DFT results

compound & space group & system & theory & remark & result \\
\hline
bare, unpassivated amorphous InGaZnO$_{4}$ & - & surface Ga atom (bonded to 3 O, and to N of the adsorbate; 1.9 Å below the adsorbate-free surface's top heavy atom) beside reacted Ti(NMe2)4 (split into C6H18N3Ti (on O and Zn) and C2H6N (on Ga)), θ = 0.86 nm⁻² & HSE06 ΔSCF on r2SCAN+rVV10 geometries & its lab check passed, but had no case like this; one small patch, and a learned potential made the glass; other products may be lower & gallium 2p3/2 core-electron binding energy shift (ΔCEBE) from the same level in the substrate -0.29 eV \\
zinc-blende AlP & F$\bar{4}$3m & W$_{Al}$ defect, 1 × 10^20 defects per cm^3, each with charge +1 and 2 unpaired electrons, no phonon scattering by free carriers & PBEsol (partly with r2SCAN force constants) + T-matrix and Boltzmann transport & the same calculation in r2SCAN missed its lab check on dopants that give free carriers; leaves out scattering by the defect's spin or reorientation & κ$_{L}$ (300 K, defect mass perturbation only) 33.8 W/(m·K) \\
a single Ga adatom on bare GaN(10-10) & - & - & transition-state theory on r2SCAN+rVV10 & this method missed its lab check on barriers & k$_{hop}$,2 per path, second-easiest direction (T = 25 °C) 9.8e-07 s⁻¹; k$_{hop}$,2 per path, second-easiest direction (T = 100 °C) 0.0053 s⁻¹; k$_{hop}$,2 per path, second-easiest direction (T = 250 °C) 95 s⁻¹; k$_{hop}$,2 per path, second-easiest direction (T = 400 °C) 22000 s⁻¹ \\
Si & - & H$_{i}$–In$_{Si}$ pair, net charge 0 e & DFT-r2SCAN & such values missed their lab check; one k-point can split like atoms by about 0.3 eV; the frozen core may make Si's shifts 10 to 20% too large & initial-state ΔBE(Si 2p) vs. defect-free crystal (single atom at r = 3.8 Å from defect center) -0.03 eV; initial-state Si 2p core-level binding-energy shift relative to the perfect crystal (single atom 4.2 Å from the defect center, lower value of the 2 inequivalent sites at that distance) -0.06 eV; initial-state Si 2p core-level binding energy shift relative to the pristine crystal, averaged over 2 atoms at 4.2 Å from the defect center (higher value of 2 inequivalent site types at that distance) 0.06 eV; initial-state contribution to the Si 2p XPS binding-energy shift from the pristine crystal, averaged over 2 atoms 4.3 Å from the defect centre -0.01 eV; initial-state contribution to the Si 2p XPS binding-energy shift from the pristine crystal, averaged over 2 atoms 4.5 Å from the defect centre 0.07 eV; initial-state ΔBE(Si 2p) vs. defect-free crystal (single atom at r = 5.7 Å from defect center) 0.08 eV \\
reaction NiO(dmap)* → NiO* + dmap* on Ni(111) & - & dmap: 1-dimethylamino-2-propoxide & harmonic transition-state theory on optB88-vdW//rev-vdW-DF2 & the same calculation in rev-vdW-DF2 missed its lab check on barriers; the saddle has no imaginary mode on a rigid slab; DFT didn't follow the whole path & log10 of the forward rate coefficient in s⁻¹ at 200 °C 0.3; log10 of the forward rate coefficient in s⁻¹ at 300 °C 2.4; log10 of the forward rate coefficient in s⁻¹ at 400 °C 3.9; log10 of the reverse reaction rate per site in s⁻¹ at unit coverages and 300 °C 8.3 \\
gaseous HfOF & - & name: fluorooxohafnium & ωB97X-D3(BJ) & - & zero-point energy E$_{ZP}$ 0.112 eV \\
cerium-doped ZrO$_{2}$ in the polar Pca2_1 phase, Ce on 12.5% of cation sites & - & (001) film, in-plane biaxial strain +2%, a single quasi-random Zr$_{28}$Ce$_{4}$O$_{64}$ configuration & DFT-PBEsol & not checked against measurements & cell parameter a 5.395 Å; lattice parameter b 5.204 Å; unit-cell parameter c 5.064 Å \\
the reaction NCCHO* → CHCN* + O* on Cu(111) & - & - & harmonic transition-state theory on RPBE//rev-vdW-DF2 & the reactant is unbound in this method, so this means little & log10 of the forward rate coefficient in s⁻¹ at 200 °C -2.8; log10 of the forward rate coefficient in s⁻¹ at 300 °C -0.1; log10 of the forward rate coefficient in s⁻¹ at 400 °C 1.7 \\
monoclinic HfO2 & P21/c & C on O's site next to a vacancy of O, in its lowest form at each charge & DD-r2SCAN & not checked against measurements & V$_{rel}$ (q = -2, E$_{F}$ = VBM) 8.5 Å3; relaxation volume ΔV$_{rel}$ of the -2 charge state, Fermi energy at the conduction band edge 6.0 Å3; linear strain dependence of the formation energy under in-plane biaxial tension on (001), defect charge -2, Fermi level pinned at the valence band edge -117 meV/%; rate of change of formation energy with axial tensile strain, stress applied along [100] only, charge -2, electron chemical potential at the valence band maximum -148 meV/% \\
substitutional N at the O site in a-InGaZnO with In:Ga:Zn = 3:1:2 & - & O site coordinated by one Ga (1.85 Å), two Zn (2.02, 2.05 Å) and one In (2.11 Å) in the pristine host, Fermi level at CBM, relative to ½N$_{2}$ and ½O$_{2}$ & HISS & a learned potential made the glass; not checked against measurements, and a related check on crystals missed; one site in one model; includes a lasting rearrangement of the glass & defect formation energy, q = +1 5.81 eV \\
the gas-phase reaction Zn(OiPr)2 → ZnH(OiPr) + Me2CO & - & - & transition-state theory on ωB97M(2)//PBE0-D3(BJ) & not checked against measurements & log10[k∞(200 °C)/s⁻¹] -2.7; log10[k∞(300 °C)/s⁻¹] 0.1; log10[k∞(400 °C)/s⁻¹] 2.0 \\
an isolated pair of neutral Mg and Zn atoms & - & lowest electronic state found, the interaction energy over the bare nuclei's repulsion & scalar-relativistic r2SCAN & not checked against measurements & screening function at an interatomic distance of 0.2 Å 0.266; screening function at an interatomic distance of 0.25 Å 0.212; screening function at an interatomic distance of 0.3 Å 0.166; screening function at an interatomic distance of 0.35 Å 0.131; screening function at an interatomic distance of 0.4 Å 0.105; screening function at an interatomic distance of 0.45 Å 0.0845 \\
near-interface regular oxygen atom, a-HfO$_{2}$ on a-InGaZnO$_{4}$ & - & 4.1 Å into the amorphous InGaZnO4 from interface 2, total charge +1, reaction: O-H → H on another O, sought towards the channel's middle & DFT-r2SCAN & one path at one site in one model; the end is hardly a minimum; the products have a lower arrangement; not checked against measurements & reverse barrier 0.00 eV; energy of reaction (final minus initial state) 0.72 eV \\
dissociation of gaseous NbF into Nb and F atoms & - & - & r2SCAN-D4//ωB97X-D3(BJ) & not checked against measurements & bond strength (BDE, 0 K) 5.84 eV \\
4H-SiC & P6$_{3}$mc & Au$_{C}$ defect, substitutional site 2b, coordination number 4 with Si ligands, mean bond length at the site 1.88 Å & r2SCAN with HSE06 band edges & spin-orbit coupling matters here, and is left out; less sure for a partly filled d or f shell; the host's gap may be too narrow & (2+/+) thermodynamic transition level above the valence band edge 1.72 eV; (2+/+) thermodynamic transition level below the conduction band edge 1.42 eV; (+/0) thermodynamic transition level above the valence band edge 2.37 eV; (+/0) thermodynamic transition level below the conduction band edge 0.77 eV; (0/-) thermodynamic transition level above the valence band edge 2.95 eV; (0/-) thermodynamic transition level below the conduction band edge 0.19 eV \\
amorphous indium-zinc oxide (2:1 In:Zn) & - & O atom (bonded to 4 In; 2.54 Å from the defect) at an O vacancy (charge +2; the missing O was bonded to 3 In and 1 Zn; nearest metals In at 2.1 Å, In at 2.2 Å, Zn at 2.3 Å, In at 2.7 Å and Zn at 3.2 Å) & LAK on r2SCAN geometries & such values missed their lab check; a learned potential made the glass; includes a lasting rearrangement of the glass & ¹⁷O QCC (C_Q) -2.31 MHz \\